We ran HSE on Ni<sub>8</sub>PtCo<sub>2</sub>(001) surface in C2/m (d<sub>slab</sub> = 10.7 Å) (remark: doubtful: the cells may be in different spin or electronic states, so their differences needn't come from the stated change) and found that its D(E) averaged from about 0.2 eV below to about 0.2 eV above E<sub>F</sub> is 0.209 states/eV per atom, its spin polarization near the Fermi level is 13.73 % and its largest on-site spin moment is 2.296 Bohr magnetons. We ran mBEEF on Ni<sub>4</sub>Cr(100) surface in I4/m (d<sub>slab</sub> = 8.3 Å) (remark: doubtful) and found that its D(E) averaged from about 0.2 eV below to about 0.2 eV above E<sub>F</sub> is 1.312 states/eV per atom. When the (11-20) surface of TiNb2N3 in P-6m2 (5.8 Å film) is calculated with r²SCAN, the D(E) averaged from about 0.2 eV below to about 0.2 eV above E<sub>F</sub> is 0.547 states/eV per atom. We ran r²SCAN on full-Heusler Co<sub>2</sub>CrGe(110) surface (d<sub>slab</sub> = 6.0 Å) and found that its D(E) averaged from about 0.2 eV below to about 0.2 eV above E<sub>F</sub> is 0.868 states/eV per atom, its spin polarization near the Fermi level is 46.88 % and its largest on-site spin moment is 3.053 Bohr magnetons.